DFT results

Formula, Symmetry, Case, Theory, Remark, Energy of formation [eV/atom]
Sr-Cd-Pt-Pb compound SrCd2PtPb, I4mm, -, BEEF-vdW, doubtful: it includes the strain energy of another functional's geometry, -0.36
Ca-Sn compound Ca2Sn3, Immm, -, r2SCAN, -, -0.54
Hf-Ti-Zn-In compound HfTiZnIn, P4mm, -, HSE06, -, -0.15
strontium iridium phosphide SrIr2P2, P3221, -, r2SCAN+rVV10, -, -1.02
Nb2Ni2SiGe, Imma, -, TM, -, -0.69
gold indium tin antimonide Au2In2SnSb, R3m, -, AM05, doubtful: it includes the strain energy of another functional's geometry, -0.14
Au2ZnGeTe4, I-42m, -, PBEsol+D3(BJ), doubtful: it includes the strain energy of another functional's geometry, 0.04
Sc-W-V compound ScWV4, F-43m, -, WC, -, 0.11
Sr2CoZnO2Se2, P3m1, -, r2SCAN, not the ground state, -1.88
lanthanum yttrium hydride LaYH4, P4/mmm, "(1,1) superlattice", LDA, -, -0.81
Sr-Pt-Zn compound Sr2PtZn, Amm2, -, PBEsol, -, -0.54
In3AlAs3Bi, R3m, -, PBEsol, -, -0.11